DD-PBE0 on HSE06 geometries predicts that a Zr interstitial defect (Zr_i) in diamond cubic elemental silicon in Fd-3m (charge 0, spin 1, about C3v symmetry, nucleus: Si with 4 Si at 2.34 to 2.47 Å and 1 Zr at 2.78 Å, 2.78 Å from the atom with the most spin, mean of 3 alike) (remark: the ground state is unsure; not fully relaxed) has a Voronoi spin population of the atom of 0.116 electrons.